First-principles data

Task: estimate the r²SCAN result for ZrRuAs (P-62m).
Answer: heat of formation -0.94 eV atom⁻¹

Task: estimate the r²SCAN result for the ScNiPtCu(010) surface (Pmmm) (top layer ScPt, then NiCu).
Answer: electron work function 3.98 eV